compound & system & method & remark & removal energy (at the easiest site found, with any ligands taken from the surface) [eV] \\
\hline
(2×1) Ge(100) with H on every dimer atom, one each, plus 2.3 adsorbed HCl per nm² & removal of one surface atom as GeCl2(g), 1.28 nm² cell & rev-vdW-DF2//r2SCAN+rVV10 & not checked against measurements; a rebuilt layer, which a real surface needn't reach; an upper bound & 2.09 \\